| compound | case | theory | remark | vertical ionization energy [eV] | adiabatic ionization energy [eV] | vertical electron affinity [eV] | adiabatic electron affinity [eV] | anion vertical detachment energy [eV] |
|---|---|---|---|---|---|---|---|---|
| gaseous MoMeF3 | name: trifluoro(methyl)molybdenum | B2GP-PLYP-D3(BJ)//ωB97X-D3(BJ) | not checked against measurements | 9.10 | 8.74 | 0.16 | 1.29 | 2.32 |